DFT results

1. Al2O3(0001) (α phase, clean surface), surface Al atom (bonded to 3 O, and to N of the adsorbate; 0.3 Å above the adsorbate-free surface's top heavy atom) beside intact adsorbed HNMe2, at a coverage of 0.73/nm²: r2SCAN+rVV10 aluminum–oxygen bond length 1.72 Å, distance from surface Al to the bonded N atom of the adsorbate 1.96 Å